Calculated properties

* ZrSSe (Imma, no. 74): DFT (PBE) mean atomic volume 25 Å³/atom